Simulation summary

According to transition-state theory on HSE06-D3(BJ)//r²SCAN+rVV10, the reaction C3H9Si* + H2 → C3H10Si + H* at a full inhibitor layer of (dimethylamino)trimethylsilane (bound by SiMe3(NMe2) + H* → SiC3H9* + C2H7N; 2.7 per nm²) on a-WO₃ with 4.1 OH/nm² (W native oxide model) (1.46 nm² cell, gas at 10 Pa) (remark: r2SCAN+rVV10 missed its lab check on layers' densities and losses; a higher saddle may lie on the way; one patch of a glass that a learned potential made) has a Arrhenius activation energy of the reaction from the adsorbed state (250 °C) of 2.32 eV, a log10 of the rate constant of the reaction from the adsorbed state in s⁻¹ (250 °C) of -11.3, a log10 of the reverse rate constant in s⁻¹ (250 °C) of 1.7 and a log10 of the reaction probability per collision (250 °C) of -24.1. At the r²SCAN level, an O atom (bonded to 2 In and 1 Ga; 3.26 Å from the defect) at an O vacancy holding one H (charge +1; as H on metal; the missing O was bonded to 3 In and 1 Ga; nearest metals In at 1.9 Å, In at 2.2 Å, In at 2.6 Å, Ga at 2.7 Å and In at 3.8 Å) in amorphous InGaZnO_x (In/Ga/Zn molar ratio 3/2/1) (remark: not checked against measurements; a learned potential made the glass; without the cell's charged background, about 0.2 eV higher per unit of positive charge; with the core hole its sign may differ) shows an initial-state O 1s binding-energy shift (relative to its element's mean in the defect-free film) of 0.45 eV and an initial-state O 1s binding-energy shift (relative to the same atom without the defect) of 0.00 eV. At the PBEsol (partly with r²SCAN force constants) + T-matrix and Boltzmann transport level, W on a lattice site in silicon-I (neutral, 2 unpaired electrons, 1e20 defects/cm³) (remark: the same calculation in r2SCAN missed its lab check; leaves out scattering by the defect's spin or reorientation; from a small supercell, whose images affect the defect strongly) shows a lattice thermal conductivity at 200 K of 60.5 W/(m K), a lattice thermal conductivity at 400 K of 37.4 W/(m K) and a lattice thermal conductivity at 600 K of 27.6 W/(m K). At the r²SCAN level, Ge on N's site in beta-Si3N4 [P63/m] (in its lowest form at each charge) (remark: not checked against measurements) shows a relaxation volume (charge +1, Fermi level at the valence band top) of 16.5 Å³, a relaxation volume (charge +1, Fermi level at the conduction band bottom) of 18.8 Å³, a slope of the formation energy with tensile biaxial strain in the (001) plane (charge +1, Fermi level at the valence band top) of -700 meV/% and a slope of the formation energy with tensile strain under uniaxial stress along [100] (charge +1, Fermi level at the valence band top) of -202 meV/%. According to r²SCAN, an O vacancy (charge +1; the missing O was bonded to 1 In, 1 Ga and 1 Zn; nearest metals Ga at 1.7 Å, In at 2.0 Å, Zn at 2.3 Å, In at 3.2 Å and Zn at 3.4 Å) in amorphous InGaZnO_x (In/Ga/Zn molar ratio 4/2/3) (remark: not checked against measurements; a learned potential made the glass; this form is never the stable one in HSE06) has a standard deviation of the whole ESR pattern from In, Ga and H hyperfine splittings of 82.8 mT, a standard deviation of the whole ESR pattern from In, Ga and H hyperfine splittings (without the nucleus that adds most) of 43.5 mT and a participation ratio of the spin (as a share of a cell of about 170 atoms) of 0.057. At the r²SCAN+rVV10 level, a freestanding anatase (I41/amd) TiO₂ (101) slab with 3 cation layers (bare) (remark: not checked against measurements) shows a mean cation Bader charge in cation layer 1 (counted from the surface, mean of both faces) of 2.30 e and a mean cation Bader charge in cation layer 2 (counted from the surface, mean of both faces) of 2.35 e. According to HISS, N on O's site in amorphous InGaZnO4 of low density (5.24 g/cm³) (at an O site originally bonded to Ga at 1.91 Å, Zn at 1.95 Å, In at 2.17 Å, Fermi level at the conduction band minimum, against ½N2 and ½O2) (remark: a learned potential made the glass; not checked against measurements, and a related check on crystals missed; a single hole may be bound too weakly; one site in one model) has a formation energy (charge 0) of 4.48 eV. According to r²SCAN + transition-state theory, interstitial H in amorphous In-Ga-Zn oxide (In:Ga:Zn = 2:1:3) (162-atom sample no. 3) (remark: a learned potential made the glass; the activation energy is too high, to judge by measurements) has an activation energy of the defect's diffusivity (charge +1, 100 to 400 °C) of 1.09 eV and a log10 of the diffusivity's Arrhenius prefactor in cm²/s (charge +1, 100 to 400 °C) of -1.1. At the r²SCAN ΔSCF on r²SCAN+rVV10 geometries level, an F atom (bonded to Mo; accepting an H bond from O; F-Mo 1.95 Å) of intact adsorbed MoF6 on amorphous Al₂O₃ with a surface OH density of 7.2 nm⁻² (coverage 0.90 per nm²) (remark: its lab check passed, but had no case like this; one small patch, and a learned potential made the glass; the surface is metastable, as it has a lower form; includes a rearrangement of the slab; at best metastable, as a reacted form is lower; a bond of the surface opens) shows a core-level F 1s binding energy (from the vacuum level of the adsorbate-free surface, calibrated to one measured line) of 689.55 eV. At the r²SCAN level, C substituting for Si at the coincidence interface of tetragonal WSi2(110) with Si-terminated 3C-SiC(111) (one solute atom per 0.71 nm², matched at 4:9 surface cells, rotated by 0.2°, SiC strained by -1.7% and -2.5%) (remark: not checked against measurements; an idealized interface, with no sites tried inside the SiC; a lower, rearranged form isn't counted; may not be fully relaxed; includes a transfer of charge that parted faces wouldn't have) shows a free-surface segregation energy from a substitutional site in bulk WSi2 (negative if bound) (solute on the SiC fracture surface) of -1.65 eV. According to HSE06-D3(BJ)//r²SCAN+rVV10 with a ωB97M-V cluster correction, the reaction H(g) + Br* → HBr(g) (abstraction by a radical) at a surface Ge atom on bromine-terminated Ge(111) surface (1.25 nm² cell) (remark: not checked against measurements) has an adsorption energy before reaction (negative if bound) of 0.03 eV, a reaction energy (from the separated reactants to the separated products) of -0.74 eV, a reaction energy (from the separated reactants to the adsorbed products, before desorption) of -1.12 eV and a desorption energy of the gaseous product of 0.38 eV. According to B2GP-PLYP-D3(BJ)//ωB97X-D3(BJ), vapor-phase SiF₃(OSiH₃) splitting into neutral SiF₃ and SiH₃O fragments (remark: not checked against measurements) has a bond dissociation energy at 0 K of 6.21 eV. At the HSE06 ΔSCF level, an O atom (bonded to 3 Hf at 2.06 to 2.22 Å; 3.3 Å from the defect's centre; 2.6 Å into the amorphous HfO2 from the interface) at an O vacancy (charge +2; 0.3 Å into the amorphous Al2O3 from the interface) in a stack of amorphous HfO₂/amorphous Al₂O₃ heterostructure (remark: atoms' shifts narrowly missed their lab check; one small model of the interface; includes a wider rearrangement of the stack; atoms move off their sites; the defect has rebonded away from its first site; not converged with the cell's size) shows a core-level O 1s binding-energy shift (relative to the mean line inside the amorphous HfO2 without the defect) of 0.85 eV. At the rev-vdW-DF2 on r²SCAN+rVV10 geometries level, one CH4 molecule on free-standing monolayer h-BN with a triangular nine-atom hole (six B and three N) whose 9 rim atoms each carry one H (remark: r2SCAN+rVV10 missed its lab check on the few such cases measured; partly strain, at r2SCAN+rVV10's lattice constant) shows an energy relative to the free gas (at the transition state for passing through) of 0.074 eV and a barrier to pass through the sheet from its physisorption well of 0.242 eV. At the r²SCAN level, a Rh substitutional on Zr in monoclinic zirconium dioxide (charge -1) shows a Bader charge of O (mean over 2 atoms 2.0 Å from the defect's centre) of -1.15 e, a Bader charge of O (mean over 2 atoms 2.1 Å from the defect's centre) of -1.23 e, a Bader charge of O (mean over 2 atoms 2.2 Å from the defect's centre) of -1.27 e, a Bader charge of O (one atom 2.9 Å from the defect's centre) of -1.30 e, a Bader charge of Zr (one atom 3.1 Å from the defect's centre) of 2.65 e and a Bader charge of Zr (one atom 3.3 Å from the defect's centre) of 2.65 e. According to r²SCAN+rVV10, one Sr atom on free-standing graphene with a four-atom hole (one C and its three neighbours) (remark: not checked against measurements; leaving the opening costs more) has a barrier to pass through the sheet from where it lands of 2.01 eV. At the r²SCAN+rVV10 level, the reaction WCl5 → WCl4* + Cl* at a full inhibitor layer of (dimethylamino)trimethylsilane (bound by SiMe3(NMe2) → SiC5H14N* + ½ H2; 2.0 per nm²) on clean W(110) (1.48 nm² cell) (remark: not checked against measurements; from a constrained structure, not a true saddle; the inhibitors move aside, over an unknown barrier) shows a transition-state energy (relative to the separated reactants) of -4.65 eV and an activation barrier (from the adsorbed state) of 0.44 eV. According to B2GP-PLYP-D3(BJ)//ωB97X-D3(BJ), the gas-phase dissociative electron attachment e⁻ + MoH2F → MoH2 + F⁻ (remark: not checked against measurements) has a thermochemical threshold energy at 0 K of 1.85 eV. At the rev-vdW-DF2//r²SCAN+rVV10 level, the reaction SiMe(NMe2)3 → C7H20N3Si* + H* (by C-H scission; SiMe(NMe2)3 = tris(dimethylamino)(methyl)silane) on bare Mo(110) (1.12 nm² cell) (remark: not checked against measurements) shows a reaction energy (from the separated reactants to the adsorbed products, with the surface annealed) of -2.33 eV. According to r²SCAN, an O atom (bonded to 1 Ga and 2 Zn; 3.87 Å from the defect) at an O vacancy (charge +2; the missing O was bonded to 4 Zn; nearest metals Zn at 2.0 Å, Zn at 2.1 Å, Zn at 2.2 Å, Zn at 2.8 Å and Zn at 3.3 Å) in amorphous InGaZnO_x (In/Ga/Zn molar ratio 1/1/4) (remark: not checked against measurements; a learned potential made the glass; without the cell's charged background, about 0.2 eV higher per unit of positive charge; with the core hole its sign may differ) has an initial-state O 1s binding-energy shift (relative to its element's mean in the defect-free film) of -0.55 eV and an initial-state O 1s binding-energy shift (relative to the same atom without the defect) of -0.01 eV. According to ωB97X-D3(BJ), the prereaction complex for MoO₂Br₂(g) + Si(NH₂)(OSiH₃)₃(g) → MoO₂(NH₂)Br(g) + SiBr(OSiH₃)₃(g) (singlet; second reactant: a molecular model of an amino group on oxide; surface modeled: silicon oxynitride) has a Mo-Br distance (bond that the reaction breaks) of 2.50 Å, a Mo-Br Mayer bond order (bond that the reaction breaks) of 0.93, a Si-N distance (bond that the reaction breaks) of 1.76 Å, a Si-N Mayer bond order (bond that the reaction breaks) of 1.06, a Mo-N distance (bond that the reaction forms) of 2.36 Å and a Mo-N Mayer bond order (bond that the reaction forms) of 0.41. At the HSE level, a Fe substitutional on Ba in rhombohedral BTO (remark: a further charge may be stable; this method missed its lab check) shows a highest stable charge of 2 e. According to r²SCAN, an O atom (bonded to 3 In; to 3 In and 1 Zn without the defect; 2.77 Å from the defect) at an O vacancy holding one H (charge +1; as H on metal; the missing O was bonded to 1 In and 3 Zn; nearest metals Zn at 1.6 Å, Zn at 2.3 Å, In at 2.3 Å, Zn at 2.9 Å and Zn at 3.6 Å) in amorphous In-Zn oxide (In:Zn = 1:2) (remark: such values missed their lab check; a learned potential made the glass; includes a lasting rearrangement of the glass) has a quadrupole coupling C_Q of ¹⁷O of 1.81 MHz and a field-gradient asymmetry η of 0.38. According to rev-vdW-DF2, Mo(HF)NF₂ bound to the (001) face of β-Mo₂N terminated by both molybdenum and nitrogen has a shortest bond from adsorbate Mo to surface Mo of 2.77 Å, a shortest bond from adsorbate F to surface Mo of 2.10 Å, a shortest bond from adsorbate N to surface Mo of 2.02 Å, a longest Mo-F bond length within the adsorbate of 2.33 Å, a F-H bond length within the adsorbate of 1.00 Å and a Mo-N bond length within the adsorbate of 1.74 Å.